Computed values

compound; symmetry; case; theory; remark; result
SrAg2GeS4; I222, no. 23; -; DFT (r2SCAN); -; orientationally averaged effective hole mass (harmonic average) 0.437 m_0
In4AlAs3Sb2; Cm; -; hybrid DFT (HSE06); doubtful: the gap is so narrow that the bands may be inverted; orientationally averaged effective hole mass (harmonic average) 0.277 m_0
Al3PAs2; C2, no. 5; -; DFT (r2SCAN); -; orientationally averaged effective hole mass (harmonic average) 0.298 m_0
BaScAuS3; P2_1/m, no. 11; -; DFT (r2SCAN); doubtful: the gap is so narrow that the bands may be inverted; orientationally averaged effective hole mass (harmonic average) 0.547 m_0
CdZn3STe3; Cm, no. 8; -; DFT (r2SCAN); -; orientationally averaged effective hole mass (harmonic average) 0.252 m_0
CsKMg2SbAs; Imm2, no. 44; -; AM05; -; orientationally averaged effective hole mass (harmonic average) 0.538 m_0
GaCl; C2/m, no. 12; free-standing 2D crystal, 3 layers; DFT (LDA); -; orientationally averaged effective hole mass (harmonic average) 0.097 m_0
AuAlGeSe4; C2, no. 5; -; TM; -; orientationally averaged effective hole mass (harmonic average) 1.262 m_0
Sb8Se5STe6; Cm, no. 8; -; rev-vdW-DF2; doubtful: the gap is so narrow that the bands may be inverted; orientationally averaged effective hole mass (harmonic average) 0.162 m_0
Mg2AlGa3Te8; C2, no. 5; -; hybrid DFT (HSE06); -; "orientationally averaged effective hole mass (harmonic average) 0.348 m_0; enthalpy of mixing ΔH_mix from the I-4 end members MgGa2Te4 and MgAl2Te4 0.668 meV/atom"
Cu2AgAuGa4O8; C2/m, no. 12; -; DFT (r2SCAN); -; "orientationally averaged effective hole mass (harmonic average) 0.888 m_0; enthalpy of mixing ΔH_mix from the R-3m end members AgAu3Ga4O8 and Cu3AgGa4O8 0.401 meV/atom"
U2S3OCl4; R3m, no. 160; -; rVV10; -; "orientationally averaged effective hole mass (harmonic average) 3.031 m_0; frequency of the highest optical mode at Γ in the computed cell 884.7 cm^-1"
LaSc3Al4O12; Im-3m, no. 229; -; DFT (PBEsol); -; "orientationally averaged effective hole mass (harmonic average) 0.693 m_0; frequency of the highest optical mode at Γ in the computed cell 844.6 cm^-1"
AsP5; Cm, no. 8; -; DFT (LDA); doubtful: the gap is so narrow that the bands may be inverted; orientationally averaged effective hole mass (harmonic average) 0.352 m_0
Na3Ba3AsSb2; P-62m, no. 189; -; optB86b-vdW; -; orientationally averaged effective hole mass (harmonic average) 0.257 m_0
CsLiTlBi; R3m, no. 160; -; DFT (r2SCAN); -; orientationally averaged effective hole mass (harmonic average) 0.386 m_0
Al5GaS6; Cm, no. 8; -; r2SCAN+D3(BJ); -; "orientationally averaged effective hole mass (harmonic average) 1.153 m_0; enthalpy of mixing ΔH_mix from the C2/m end members GaS and AlS -2.193 meV/atom"
InPbClI2; Cmcm, no. 63; -; SOGGA; -; orientationally averaged effective hole mass (harmonic average) 0.605 m_0
InSbTe3; Pnma, no. 62; -; r2SCAN+rVV10+SOC; -; orientationally averaged effective hole mass (harmonic average) 0.468 m_0
LaYCu2Hf4N8; Amm2; -; HISS; -; orientationally averaged effective hole mass (harmonic average) 0.562 m_0
Mo2SSe2Te; C2/m, no. 12; -; rVV10; -; "orientationally averaged effective hole mass (harmonic average) 1.152 m_0; GH 28.61 GPa; Hill Young's modulus EH 71.28 GPa; νH 0.246"
Sr2SnI6; C2/m, no. 12; free-standing 2D crystal, 2 layers; r2SCAN+D3(BJ); -; orientationally averaged effective hole mass (harmonic average) 1.170 m_0
NiCl2; P6_3mc, no. 186; free-standing 2D crystal, 2 layers; HISS; -; "orientationally averaged effective hole mass (harmonic average) 0.780 m_0; highest spin moment of any atom 1.713 μ_B"
NiRe2O8; P-3m1, no. 164; free-standing 2D crystal, 1 layer; rVV10; -; "orientationally averaged effective hole mass (harmonic average) 2.501 m_0; highest spin moment of any atom 1.626 μ_B"